Computed values

Task: estimate the HSE result for AuAgS4 [P2/c].
Answer: E_f -0.02 eV atom⁻¹

Q: What does rVV10 give for a 2D sheet of rhombohedral Se6Sn2V [R-3] (1L) (remark: not the ground state; doubtful)?
A: The E_f is -0.25 eV atom⁻¹.

Q: What does r²SCAN give for a neutral Rh-on-Cr antisite (Rh_Cr) in tetragonal CoCrRh2 [I4/mmm] (32-atom supercell)?
A: The near-Fermi-level density of states (DOS, window half-width ≈ 0.4 eV) is 1.053 states/eV per atom, the near-EF spin polarization is 3.61 %, the total magnetic moment per cell is 37.52 μB and the largest local spin magnetic moment μ_spin is 2.759 μB.

Task: estimate the GGA-PBEsol result for the (11-20) surface of SnC [R-3m] (7.1 Å film).
Answer: calculated Eg 0.00 eV

Task: estimate the GGA-PBEsol result for monoclinic PdPt7Te12 [Pm].
Answer: mean atomic volume 23.4 Å^3/atom

Task: estimate the r2SCAN+D3(BJ) result for a neutral Pt vacancy (V_Pt) (next to 2 Ag and 8 Pt) in tetragonal AgPt8 [I4/mmm] (27-atom simulation cell, Pt-rich chemical potentials) (remark: doubtful: it includes the strain energy of another functional's geometry).
Answer: formation enthalpy 1.20 eV

Q: What does LDA give for a Si atom occupying an In lattice site (Si_In) (8-fold site) in tetragonal BiIn10Sn4 [I4/m] (sublattice concentration 1/20) (remark: doubtful: it includes the strain energy of another functional's geometry)?
A: The substitution energy E_sub is 0.91 eV.

Task: estimate the LDA result for Mg substituting for Ga (site 1 of 2) in GaB2P3 [P3m1] (1 in 8).
Answer: calculated energy gap between occupied and unoccupied states 0.000 eV

Task: estimate the MACE-MPA-0 (machine-learned potential) result for a Li atom occupying an Ag lattice site (Li_Ag) (next to 8 Ag, 2 In and 2 Sb) in tetragonal Ag6InSb [P4/mmm] (sublattice concentration 1/24).
Answer: substitution energy E_sub -0.76 eV

Task: estimate the r²SCAN result for tetragonal AgPt4 [I4/m].
Answer: stiffness matrix element C33 274.1 GPa, stiffness matrix element C44 97.34 GPa, Hill-averaged Poisson ratio 0.393, isotropic aggregate VP 3.930 km s⁻¹, aggregate shear-wave velocity VS 1.649 km s⁻¹ and Debye characteristic temperature from elastic data 222.2 K

Task: estimate the HSE result for a neutral Te-on-Cd antisite (Te_Cd) in rhombohedral CdHg3Se3Te [R3m] (32-atom supercell) (remark: doubtful).
Answer: total magnetic moment per cell 0.000 μB

Q: What does GGA-PBEsol give for tetragonal AlInPd2 [P4/mmm] (remark: doubtful)?
A: The average vF is 8.044 10⁵ m/s.

Task: estimate the r2SCAN+D3(BJ)-ATM result for the (11-20) hexagonal AsC2Hf4Sb surface [P-6m2] (8.4-Å-thick slab).
Answer: vacuum work function 3.93 eV

Q: What does PET-OMat-S (machine-learned potential) give for Zr2Ru3NiGe3 [Amm2]?
A: The Voigt–Reuss–Hill shear modulus is 61.40 GPa, the VRH Young's modulus is 165.1 GPa, the maximum phonon frequency at Γ (simulation cell) is 280.2 1/cm, the Hill-averaged Poisson ratio is 0.344, the isotropic aggregate VP is 5.389 km s⁻¹ and the aggregate shear-wave velocity VS is 2.627 km s⁻¹.

Task: estimate the GGA-PBEsol result for a thin (100)-oriented layer of GeTe (thickness of about 12 Å, with substitution of the outermost Ge by Cd).
Answer: near-Fermi-level density of states (DOS, window half-width ≈ 0.2 eV) 0.359 states/eV per atom

Q: What does BEEF-vdW give for monoclinic C2CrFeNa6O14Si2 [Pm] (remark: not the ground state)?
A: The largest local spin magnetic moment μ_spin is 4.015 μB.

Q: What does r²SCAN give for rhombohedral AgAlCu5Pt [R3m]?
A: The E_f is -0.08 eV atom⁻¹.

Task: estimate the GGA-PBEsol result for orthorhombic AuScY2 [Imm2].
Answer: mean atomic volume 24.8 Å^3/atom

Task: estimate the SOGGA result for the (010) surface of Cs2Li3Br5 [C2/m] (8.7 Å film).
Answer: ionization energy 5.97 eV

Task: estimate the GGA-PBEsol result for orthorhombic CPRu2Y [Cmcm].
Answer: near-Fermi-level density of states (DOS, window half-width ≈ 0.2 eV) 0.324 states/eV per atom

Task: estimate the PET-OMAD-S (machine-learned potential) result for tetragonal CInSc2Y [P4/mmm].
Answer: mean atomic volume 19.9 Å^3/atom

Task: estimate the r2SCAN+rVV10 result for trigonal BiCo2O6 [P-31m].
Answer: near-Fermi-level density of states (DOS, window half-width ≈ 0.2 eV) 0.527 states/eV per atom, near-EF spin polarization -72.43 % and largest local spin magnetic moment μ_spin 0.447 μB

Task: estimate the HSE result for the (100) monoclinic O3ReSr surface [C2/m] (12.3-Å-thick slab).
Answer: ionization energy 3.91 eV

Q: What does SG4 give for monoclinic Ca5MgS5Te [Cm] (remark: doubtful: it includes the strain energy of another functional's geometry)?
A: The Ca5MgS6–Ca5MgTe6 mixing energy (C2/m endmembers as reference) is 36.14 meV atom⁻¹.